crystal & symmetry & functional & net moment [μB/atom] & experiment \\
\hline
PdCeSb & P6$_{3}$mc, No. 186 & DFT-r2SCAN & 0.34 & PdCeSb (hexagonal): saturation moment per atom 0.4 μB (4.2 K, magnetization isotherm) \\